Computed values

Crystal, Space group, Case, Theory, Result
Co3AgCu4, Cm, +3.38% shear strain between [100] and [010], EAM (force field), energy relative to the unstrained cell 1.375 meV/atom; shear stress 1.038 GPa
Ga₃Al₃As₂Sb₄, "P3m1, No. 156", -1.6% isotropic strain within the (101̄0) plane, r²SCAN, "energy relative to the unstrained cell 5.415 meV/atom; mean in-plane stress, positive in tension -2.060 GPa"
TaCu2, Fd-3m, +0.8% biaxial strain in the (110) plane, ADP (force field), "energy relative to the unstrained cell 0.702 meV/atom; mean in-plane stress, positive in tension 1.045 GPa"
Hf₃Ti₂In₃, "Immm, No. 71", shear strain of +3.6% between the [001] and [100] directions, PET-MAD-S 1.6 (machine-learned potential), energy relative to the unstrained cell 4.717 meV/atom; shear stress 2.099 GPa